Computed values

- Sr3Na2Br8 (C2/m): r2SCAN+rVV10 energy offset between the first and second valence bands 0.03 eV
- RhDySr3O6 (R-3c): r2SCAN energy offset between the first and second valence bands 0.00 eV
- NdBi2O4I (P4/mmm): r2SCAN energy offset between the first and second valence bands 0.17 eV
- YB3O6 (Pca2_1): r2SCAN energy offset between the first and second valence bands 0.00 eV
- full-Heusler TiRu2Si: r2SCAN energy offset between the first and second valence bands 0.00 eV
- Bi2Ba4O (I4mm): r2SCAN+rVV10 energy offset between the first and second valence bands 0.00 eV
- A-type Tb2O3: r2SCAN energy offset between the first and second valence bands 0.37 eV
- BeCaPH (P3m1): r2SCAN energy offset between the first and second valence bands 0.66 eV
- MgNa3HP2O8 (P-1): r2SCAN energy offset between the first and second valence bands 0.01 eV
- BCl3 (P6_3/m): r2SCAN+rVV10 energy offset between the first and second valence bands 0.00 eV
- BiRbBr4 (C2/c): r2SCAN+rVV10 energy offset between the first and second valence bands 0.16 eV
- MoNa4O5 (I4): r2SCAN energy offset between the first and second valence bands 0.61 eV
- TiPaLiO5 (C2/c): r2SCAN energy offset between the first and second valence bands 0.16 eV
- β-NbO5P (Pnma): r2SCAN energy offset between the first and second valence bands 0.00 eV
- NaBiSi2O6 (C2/c): r2SCAN energy offset between the first and second valence bands 0.10 eV
- Cd2K2Te2S (C2/m): r2SCAN+rVV10 energy offset between the first and second valence bands 0.01 eV
- CsPmS2O8 (P-3): r2SCAN energy offset between the first and second valence bands 0.00 eV
- KDy(SO4)2·H2O (P2_1/c): r2SCAN energy offset between the first and second valence bands 0.00 eV
- WRb2O4 (C2/m): r2SCAN energy offset between the first and second valence bands 0.07 eV
- Ag2TeSeS2 (Cc): r2SCAN+rVV10 energy offset between the first and second valence bands 0.07 eV
- ordered Na0.2Li0.8Cl (C2/m): r2SCAN energy offset between the first and second valence bands 0.00 eV
- Be2MgBaF8 (C2/m): r2SCAN energy offset between the first and second valence bands 0.15 eV
- Ba4Bi3F17 (P1): r2SCAN energy offset between the first and second valence bands 0.01 eV
- Tl3KCs2Br6 (C2/m): r2SCAN+rVV10 energy offset between the first and second valence bands 0.01 eV